Simulation summary

Compound & Space group & System & Method & Calculated bandgap [eV] \\
\hline
(11$\bar{2}$0) rhombohedral MgSc$_{2}$O surface & R3m & 6.4 Å slab & v2-sregTM & 0.00 \\
AgCd2AlO4 & I-42m & - & HSE06 & 1.37 \\
ScVB4 & - & (11-20) film, about 8 Å thick, with Y for the outermost Sc & HSE06 & 0.00 \\
Ru3Ir2NiAl2 & P4/mmm & - & MS1 & 0.00 \\
(11$\bar{2}$0) rhombohedral CdInPSe surface & R3m & 10.5 Å slab & HSE06 & 1.91 \\
(100) tetragonal LaRh$_{2}$Si$_{2}$N surface & I4/mmm & 8.0 Å slab & WC & 0.00 \\
monoclinic Y$_{2}$OBr$_{2}$ & C2/m & - & HSE06+D3(BJ) & 0.37 \\
(0001) rhombohedral Pd$_{3}$Se$_{2}$ surface & R32 & 10.4 Å slab & PBEsol & 0.00 \\
ScMnFeCoC & Pmmm & - & vdW-DF & 0.00 \\
monoclinic YClBr$_{2}$ & C2/m & isolated sheet, 2-layer slab & rVV10 & 3.77 \\
In3Al2P4As & Imm2 & (010) surface, 8.1 Å film & HSE06 & 1.71 \\
MoMn$_{2}$Al & - & slab cut parallel to the (110) plane, film thickness ~8 Å & PBEsol & 0.00 \\